interstitial O near the interface of amorphous Al2O3 on amorphous InGaZnO4, 2.3 Å into the amorphous InGaZnO4 from interface 1, bonded to 2 O at charge +2, bonded to 2 Ga + 1 Zn at charge -2 by r2SCAN (remark: one site in one model; the glass itself may hold the carrier; includes a wider rearrangement of the stack; the defect moves or rebonds away from this site; the same calculation in HSE06 missed its lab check) → +2/0 trap level above the valence band edge of amorphous InGaZnO4 0.03 eV
an O vacancy with added H near the interface of amorphous SiO2 on amorphous InGaZnO4 (model 2), 5.7 Å into the amorphous SiO2 from interface 2 by r2SCAN (remark: one site in one model; the passivant doesn't stay bonded at the defect; its depth differs with its charge; the same calculation in HSE06 missed its lab check) → +3/+1 trap level above the valence band edge of amorphous InGaZnO4 0.82 eV